Calculated properties

| Compound | Space group | Case | Theory | Remark | Result |
|---|---|---|---|---|---|
| Na2LaO6I | R-3 | F substituting for O, 1 in 18 | HSE | - | substitutional energy -1.00 eV |
| orthorhombic Hf₂ZrTiN₂ | Amm2, No. 38 | neutral Hf on the Zr site, pure-element reservoirs, 24-atom supercell | GGA-PBEsol | - | formation energy 0.03 eV |
| FeNi5 | P4/mmm | (110) surface, 5.2 Å film | MACE-MPA-0 (machine-learned potential) | - | surface energy per unit area 2.50 J m-2 |
| trigonal RbScHgBr₆ | P312, No. 149 | neutral Br-site vacancy, 27-atom host supercell | r²SCAN | - | computed largest energy gap near the Fermi level 1.445 eV; computed electronic gap between occupied and empty levels 0.377 eV |
| tetragonal CoPtCu | I4mm, No. 107 | - | PET-OMat-S (machine-learned potential) | without LO-TO splitting | ω_max(Γ) 249 1/cm |
| orthorhombic MgVO₃ | Cmcm, No. 63 | (110) face, 18.6 Å thin film | GGA-PBEsol | - | magnetic moment per atom 0.20 Bohr magnetons per atom |
| rhombohedral AuOCl (gold oxychloride) | R3̄, No. 148 | P at the O position, 1-in-12 replacement | PBEsol+D3 | doubtful: it includes the strain energy of another functional's geometry | substitutional energy 1.15 eV |
| orthorhombic Pt₂Al | Pnma, No. 62 | Pd at the Pt position (site 2 of 2), x_Pd = 12.5% | r2SCAN+SOC | - | electronic density of states near the Fermi level (within about 0.4 eV) 0.352 states/eV per atom |
| IrBiTe | P213 | (001) surface, 9.8 Å film | HSE | - | CBM depth below vacuum 4.46 eV |
| triclinic InGaSe₂Te₂ | P1, No. 1 | - | r²SCAN | - | electron effective mass 0.23 m0 |
| Ca2Rh3CuSb4 | C222 | Cd substituting for Ca, 1 in 6 | r2SCAN+SOC | - | electronic density of states near the Fermi level (within about 0.4 eV) 0.507 states/eV per atom |
| orthorhombic ordered Si₀.₅Ge₀.₂₅Sn₀.₂₅ | Fmm2, No. 42 | (010) face, d_slab = 19.4 Å, hydrogen termination | GGA-PBEsol | - | CBM depth below vacuum 4.02 eV |
| tetragonal ZrPd₂Au | I4/mmm, No. 139 | (100) face, 8.1 Å thin film | SCAN+rVV10 | - | work function Φ 4.41 eV |
| trigonal Sr₃TiFe₂O₉ | P3̄m1, No. 164 | Ni at the Fe position, 1-in-6 replacement | r²SCAN | - | substitutional energy 1.95 eV |
| triclinic TaNbSn₂S₄Se₄ | P1̄, No. 2 | - | TM | doubtful: it includes the strain energy of another functional's geometry | formation energy per atom -0.69 eV atom⁻¹ |
| hexagonal ordered Mg₀.₅Hg₀.₅I | P6₃/mmc, No. 194 | neutral I-site vacancy, pure-element reservoirs, 32-atom supercell | r²SCAN | - | formation energy 3.54 eV |